Computed values

optB88-vdW run on CuAg2Co (space group Pmm2, orthorhombic), manganese at the copper position, 25% Mn substitution finished: density of states within about 0.4 eV of the Fermi level = 0.812 states/eV per atom, spin polarisation near the Fermi level = -59.89 %, net spin moment of the cell = 10.09 μB, largest spin moment on one atom = 3.653 μB
LAK run on Sn5C3Ge2 (space group P3m1, trigonal), neutral germanium monovacancy (site 1 of 2), supercell of 30 atoms finished: density of states within about 0.4 eV of the Fermi level = 0.142 states/eV per atom
r2SCAN meta-GGA run on rock-salt ThC (space group Fm-3m), O substituting for C, 1 in 16 finished: density of states within about 0.4 eV of the Fermi level = 0.404 states/eV per atom
MS0 run on Ca2Pd2Cu4P5 (space group I4/mmm), neutral Pd vacancy, 26-atom cell finished: density of states within about 0.4 eV of the Fermi level = 0.287 states/eV per atom
GFN1-xTB (tight binding) run on SnGe5C2 (space group Pmm2, orthorhombic) finished: density of states within about 0.4 eV of the Fermi level = 0.251 states/eV per atom
r2SCAN meta-GGA run on ScTaAu8 (space group P4/m) finished: density of states within about 0.4 eV of the Fermi level = 0.349 states/eV per atom, shear modulus (Hill average) = 42.98 GPa, Young's modulus (Hill average) = 118.4 GPa, energy of mixing from TaAu4 and ScAu4 in the I4/m structure = -24.99 meV/atom, Poisson's ratio (Hill average) = 0.378, longitudinal speed of sound in a polycrystal = 3.574 km/s
GGA-PBEsol run on In2BNP2 (space group P3m1), Si substituting for B, 1 in 4 finished: density of states within about 0.4 eV of the Fermi level = 0.173 states/eV per atom
HSE06 hybrid DFT run on MoW5Ta2 (space group Pbam, orthorhombic), neutral tungsten monovacancy (site 1 of 3), supercell of 32 atoms finished: density of states within about 0.4 eV of the Fermi level = 0.430 states/eV per atom
r2SCAN meta-GGA run on Sc6PAs5 (space group C2/m, monoclinic), tellurium at the arsenic position (site 3 of 3), 1-in-20 replacement finished: density of states within about 0.4 eV of the Fermi level = 0.129 states/eV per atom
GGA-PBEsol run on 4Hb-tantalum disulfide (space group P6_3/mmc, hexagonal), vanadium at the tantalum position (site 1 of 2), 1-in-12 replacement finished: density of states within about 0.4 eV of the Fermi level = 0.535 states/eV per atom, spin polarisation near the Fermi level = 5.36 %, largest spin moment on one atom = 1.273 μB
r2SCAN meta-GGA run on Pd8Ca3Ba (space group P3m1, trigonal) finished: density of states within about 0.4 eV of the Fermi level = 0.351 states/eV per atom
DFT-LDA run on Ni2RhSc3Ge3 (space group Amm2, orthorhombic) finished: density of states within about 0.4 eV of the Fermi level = 0.545 states/eV per atom